r2SCAN+rVV10 gives antiferroelectric orthorhombic (Pbca) Hf0.5Zr0.5O2 doped with nitrogen at 3.12% of the anion sites and compensated by vacancies at 1.56% of the oxygen sites (epitaxially strained to the (001) plane of the polar phase at -2% biaxial strain, in its own lowest-energy orientation, single Hf16Zr16O61N2 SQS) a Hf effective coordination number of 6.7, an average length of bonds to Hf of 2.132 Å, a Zr effective coordination number of 6.7, an average length of bonds to Zr of 2.147 Å, an O effective coordination number of 3.4 and an average length of bonds to O of 2.138 Å.